We ran MS-B86bl on trigonal LaAl₂Si₂ (P3̄m1) and found that its density of states within about 0.4 eV of the Fermi level is 0.329 states/eV per atom.

When Co substituting for Ni in NiCu2Al2 (R-3m) (1 in 7) is calculated with DFT (PBEsol), the density of states within about 0.4 eV of the Fermi level is 0.587 states/eV per atom, the spin polarisation near the Fermi level is -16.28 %, the net spin moment of the cell is 2.207 μB and the largest spin moment on one atom is 1.578 μB.

We ran DFT (LDA) on a neutral Pt-on-Ir antisite in BaIrPtGa2 (P4/nmm) (30-atom cell) and found that its density of states within about 0.4 eV of the Fermi level is 0.445 states/eV per atom.

We ran DFT (r2SCAN) on Te substituting for Se (site 2 of 2) in La6IrP2Se3 (P-1) (1 in 9) and found that its density of states within about 0.4 eV of the Fermi level is 0.536 states/eV per atom.

We ran DFT (PBEsol) on a neutral Mn vacancy (site 3 of 5) in BiMn7O12 (Cm) (40-atom cell) and found that its density of states within about 0.4 eV of the Fermi level is 0.270 states/eV per atom, its spin polarisation near the Fermi level is 43.02 %, its net spin moment of the cell is 48.98 μB and its largest spin moment on one atom is 3.471 μB.

We ran HSEsol on a Re_Mo center in rhombohedral Nb₃Mo₃AgAl (R3) (16.7% Re-doped) and found that its density of states within about 0.4 eV of the Fermi level is 0.678 states/eV per atom.

We ran DFT (PBEsol) on hexagonal Ta₄Cr₃ (P6/mmm) and found that its density of states within about 0.4 eV of the Fermi level is 0.846 states/eV per atom.

We ran HISS on a neutral Vac_Mg center (next to 1 Ga, 10 Mg and 1 Zn) in hexagonal Mg₁₄ZnGa (P6̄m2) (periodic cell with 48 atoms) (remark: doubtful) and found that its density of states within about 0.4 eV of the Fermi level is 0.296 states/eV per atom.

We ran DFT (PBEsol) on a neutral Te-on-Se antisite (next to 2 Mo and 1 Nb) in a sheet of NbMo2Se4Te2 (27-atom cell) and found that its density of states within about 0.4 eV of the Fermi level is 0.456 states/eV per atom.

We ran DFT (PBEsol) on a neutral Vac_Nb center in tetragonal Ti₂NbZn (P4/mmm) (periodic cell with 32 atoms) and found that its density of states within about 0.4 eV of the Fermi level is 1.102 states/eV per atom.

We ran DFT (r2SCAN) on rhombohedral SrCa₂Zn₂Ga₂ (R3̄m) (remark: doubtful) and found that its density of states within about 0.4 eV of the Fermi level is 0.364 states/eV per atom.

We ran DFT (PBEsol) on a neutral Vac_La center in tetragonal La₂Ir₄AlSn₃ (P4̄m2) (periodic cell with 30 atoms) and found that its density of states within about 0.4 eV of the Fermi level is 0.589 states/eV per atom.

When orthorhombic TiNb₂Ge (Cmcm) is calculated with r2SCAN+D3(BJ)-ATM, the density of states within about 0.4 eV of the Fermi level is 0.746 states/eV per atom and the energy of mixing from Ti3Ge and Nb3Ge in the Cmcm structure is 61.79 meV/atom.

We ran HISS on a neutral Zn-on-Pt antisite in Y2PtZn5 (P21/m) (32-atom cell) and found that its density of states within about 0.4 eV of the Fermi level is 0.396 states/eV per atom.

We ran hybrid DFT (HSE06) on a neutral Vac_La center in tetragonal MgLa₂Ni₄Ge₃ (P4̄m2) (periodic cell with 30 atoms) and found that its density of states within about 0.4 eV of the Fermi level is 0.490 states/eV per atom.

We ran hybrid DFT (HSE06) on a neutral Vac_Mg center (next to 3 In, 1 Ir, 4 Mg and 3 Pd) in hexagonal Mg₄IrPdIn₂ (P6̄m2) (periodic cell with 32 atoms) and found that its density of states within about 0.4 eV of the Fermi level is 0.374 states/eV per atom.

When tetragonal YZn₂Ga₂ (I4/mmm) is calculated with r2SCAN+rVV10+SOC (remark: doubtful: differences from other cells or methods may come from unequal k-meshes, smearings or other settings), the density of states within about 0.4 eV of the Fermi level is 0.230 states/eV per atom.

We ran r2SCAN+rVV10+SOC on an I_Se center (site 1 of 3) in rhombohedral La₈As₃Se₅ (R3̄m) (on 1 of 10 sublattice sites) and found that its density of states within about 0.4 eV of the Fermi level is 0.485 states/eV per atom.

We ran r2SCAN-L on Mg substituting for Y in YB6 (Pm-3m) (1 in 8) and found that its density of states within about 0.4 eV of the Fermi level is 0.123 states/eV per atom.

When rhombohedral TiTaCo₃Cu (R3m) is calculated with AM05, the density of states within about 0.4 eV of the Fermi level is 1.349 states/eV per atom.

We ran DFT (r2SCAN) on Zr substituting for Pa in Pa (I4/mmm) (1 in 32) and found that its density of states within about 0.4 eV of the Fermi level is 2.020 states/eV per atom.

When orthorhombic TaNbGe (Pnma) is calculated with BEEF-vdW, the density of states within about 0.4 eV of the Fermi level is 0.406 states/eV per atom.

We ran DFT (LDA) on Mn substituting for Pd (11-fold site) in Pd2Si (P31m) (1 in 18) and found that its density of states within about 0.4 eV of the Fermi level is 0.248 states/eV per atom, its spin polarisation near the Fermi level is -25.84 %, its net spin moment of the cell is 3.745 μB and its largest spin moment on one atom is 3.446 μB.

We ran vdW-DF3-opt2 on a Mo_W center (next to 6 S) in orthorhombic NbW₃S₆Se₂ (Imm2) (on 1 of 6 sublattice sites) and found that its density of states within about 0.4 eV of the Fermi level is 0.284 states/eV per atom.

When a neutral Vac_O center (next to 1 O) in rhombohedral Ag₆TeO₈ (R3̄) (periodic cell with 30 atoms) is calculated with DFT (PBEsol), the density of states within about 0.4 eV of the Fermi level is 0.439 states/eV per atom.

When cubic HfTaFe₄ (F4̄3m) is calculated with DFT (PBEsol), the density of states within about 0.4 eV of the Fermi level is 1.062 states/eV per atom, the spin polarisation near the Fermi level is -19.50 % and the largest spin moment on one atom is 1.684 μB.

When a neutral Vac_Si center (site 1 of 8) in triclinic HfTiNi₂Si₈ (P1) (periodic cell with 36 atoms) is calculated with DFT (r2SCAN) (remark: doubtful: a label or description may not fit the structure that was computed), the density of states within about 0.4 eV of the Fermi level is 0.359 states/eV per atom.

We ran r2SCAN+SOC on a Sb_Pb center (9-fold site) in hexagonal Th₅Pb₄ (P6₃/mcm) (on 1 of 16 sublattice sites) and found that its density of states within about 0.4 eV of the Fermi level is 0.738 states/eV per atom.

When Pt substituting for Co (site 1 of 2) in Co2Si (Pnma) (1 in 16) is calculated with GAM, the density of states within about 0.4 eV of the Fermi level is 0.890 states/eV per atom, the spin polarisation near the Fermi level is -50.08 %, the net spin moment of the cell is 11.9 μB and the largest spin moment on one atom is 1.101 μB.

When a neutral O interstitial in In5P4As (C2/m) (30-atom cell) is calculated with DFT (PBEsol), the density of states within about 0.4 eV of the Fermi level is 0.396 states/eV per atom.

When a Zn_Al center in cubic ordered Hf₀.₅Ti₀.₅Al₂ (F4̄3m) (on 1 of 32 sublattice sites) is calculated with SCAN+rVV10, the density of states within about 0.4 eV of the Fermi level is 0.378 states/eV per atom.

We ran DFT (PBEsol) on Ca2RhNiGe2 (P-4m2) and found that its density of states within about 0.4 eV of the Fermi level is 0.737 states/eV per atom.